DFT results

Within r2SCAN, a (10-10) slab of Li2Pd (space group P6/mmm, #191) is found to have an E_surf of 0.74 J/m^2.
Within PBE, a (0001) slab of BaSn2 (space group P-3m1, #164) is found to have an E_surf of 0.57 J/m^2.